Simulation summary

- ErICl<sub>2</sub> in C2/m, No. 12: r2SCAN+rVV10 shifted to the HSE06 gap refractive index at long wavelengths 1.87, electronic permittivity 3.50, refractive index at 589 nm 1.92, birefringence at long wavelengths 0.094, birefringence at 589 nm 0.111, Abbe number 26
- BaSr<sub>2</sub>Si<sub>3</sub>O<sub>9</sub> in P-1, No. 2: r2SCAN shifted to the HSE06 gap refractive index at long wavelengths 1.66, electronic permittivity 2.76, refractive index at 589 nm 1.68, birefringence at long wavelengths 0.009, birefringence at 589 nm 0.009, Abbe number 67